DFT results

## Zn2Sb2O7 (space group C2/m)
PBE0 results
calculated VBM–CBM gap: 4.04 eV